DFT results

r2SCAN meta-GGA predicts that Ba3YSb2O9 (space group P-3m1) has a Fermi-level DOS projected onto Ba 5d orbitals (per eV per Ba atom) of 0.002, a Fermi-level DOS projected onto Y 4d orbitals (per eV per Y atom) of 0.071, a Fermi-level DOS projected onto Sb 5s orbitals (per eV per Sb atom) of 0.25, a Fermi-level DOS projected onto Sb 5p orbitals (per eV per Sb atom) of 0.062 and a Fermi-level DOS projected onto O 2p orbitals (per eV per O atom) of 0.059.
r2SCAN meta-GGA gives CaRhIn (space group P-62m) a Fermi-level DOS projected onto Ca 3d orbitals (per eV per Ca atom) of 0.20, a Fermi-level DOS projected onto Rh 4d orbitals (per eV per Rh atom) of 0.45, a Fermi-level DOS projected onto In 5s orbitals (per eV per In atom) of 0.076 and a Fermi-level DOS projected onto In 5p orbitals (per eV per In atom) of 0.46.
r2SCAN meta-GGA gives BaAu3Si2 (space group C2/m) a Fermi-level DOS projected onto Ba 5d orbitals (per eV per Ba atom) of 0.46, a Fermi-level DOS projected onto Au 5d orbitals (per eV per Au atom) of 0.041 and a Fermi-level DOS projected onto Si 3p orbitals (per eV per Si atom) of 0.18.
r2SCAN meta-GGA predicts that SrNiUS4 (space group P21/m) has a Fermi-level DOS projected onto Sr 4d orbitals (per eV per Sr atom) of 0.062, a Fermi-level DOS projected onto Ni 3d orbitals (per eV per Ni atom) of 1.28, a Fermi-level DOS projected onto U 6d orbitals (per eV per U atom) of 0.10, a Fermi-level DOS projected onto U 5f orbitals (per eV per U atom) of 1.43 and a Fermi-level DOS projected onto S 3p orbitals (per eV per S atom) of 0.22.